Computed values

[transition-state theory on rev-vdW-DF2//r2SCAN+rVV10 (no better than guessing on published processes)] bare Ru(0001) versus amorphous Si2N2O with 1.7 NH2, 3.4 OH and 3.4 NH per nm², initial uptake of tricarbonyl(trimethylenemethane)ruthenium with no inhibitor, under 10 Pa of precursor (remark: this method missed its lab check on sticking probabilities; first steps on ideal surfaces, not a film's selectivity; one patch of a glass that a learned potential made; the limits are for a further step that takes 1 s or no time; the slab has a lower form; this approach missed its lab check on selectivity; uptake on Ru(0001) may be too high): lower bound on the uptake rate on Ru(0001) relative to that on Si2N2O at 150 °C, as log10 = 10.3, lower bound on the uptake rate on Ru(0001) relative to that on Si2N2O at 250 °C, as log10 = 9.3, lower bound on the uptake rate on Ru(0001) relative to that on Si2N2O at 350 °C, as log10 = 8.5, upper bound for the uptake rate on Ru(0001) relative to that on Si2N2O, as log10, at 150 °C = 15.0, upper bound for the uptake rate on Ru(0001) relative to that on Si2N2O, as log10, at 250 °C = 14.7, upper bound for the uptake rate on Ru(0001) relative to that on Si2N2O, as log10, at 350 °C = 13.0